Calculated properties

LaPt4Ag (F-43m, #216), Pd_Pt, 1 out of 16
functional: r2SCAN meta-GGA
DOS within ~0.4 eV of E_F: 0.563 states/eV per atom

Li2NiO6I (R3)
functional: vdW-DF2
DOS within ~0.4 eV of E_F: 0.273 states/eV per atom
spin polarisation near the Fermi level: 77.61 %
largest atomic spin magnetic moment: 0.741 μB